Calculated properties

formula	theory	net spin moment [μ_B/atom]
CaFe2O4-type NaTi2O4	vdW-DF2	0.1